Compound  Symmetry  Functional  Remark  Result
Er₂N₄TbY  P2/m  DFT-HSE06  4f levels left out  computed lowest direct bandgap 0.94 eV
ordered Hf₀.₇₅Zr₀.₂₅O₂  P1  DFT-r2SCAN  -  shear modulus μ 115 GPa; E 294 GPa; Poisson's ratio σ 0.28; density 9.33 g/cc; modulus of hydrostatic compression 218 GPa; Ranganathan–Ostoja-Starzewski anisotropy index 0.18
O₆PaPb₂Rb₃  P3̄m1  r2SCAN + spin-orbit coupling  -  electronic band gap at the r2SCAN+SOC level 2.99 eV
Fr2HgSe2  Pbam  r2SCAN+rVV10  -  enthalpy of formation -0.99 eV per atom
Ir3Au2In8  Cmmm  DFT-r2SCAN  -  Ir–In nearest-neighbor distance 2.76 Å; Au–In nearest-neighbor distance 2.78 Å
AlRh₆Ti  P4/mmm  DFT-r2SCAN  -  free-carrier plasma frequency 4.35 eV; Fermi velocity v_F (rms) 3.43 ×10⁵ m/s; ρ·λ 10.0 ×10⁻¹⁶ Ω m²; ħω_p,min 4.24 eV; highest plasma frequency ω_p in any direction 4.55 eV; resistivity × MFP along the best axis 9.14 ×10⁻¹⁶ Ω m²
Y2IrPt3Ge4  P-4m2  DFT-r2SCAN  -  ratio of absorption cross-section to particle volume for a small sphere suspended in water at wavelengths of 400 to 700 nm 18 μm²/μm³; ratio of absorption cross-section to particle volume for a small sphere suspended in water at wavelengths of 700 to 1350 nm 6.0 μm²/μm³
Ag₃Au₄Sn  I4/mmm  DFT-r2SCAN  -  free-carrier plasma frequency 6.62 eV; Fermi velocity v_F (rms) 11.0 ×10⁵ m/s; ρ·λ 13.1 ×10⁻¹⁶ Ω m²; ħω_p,min 5.45 eV; highest plasma frequency ω_p in any direction 7.14 eV; resistivity × MFP along the best axis 11.3 ×10⁻¹⁶ Ω m²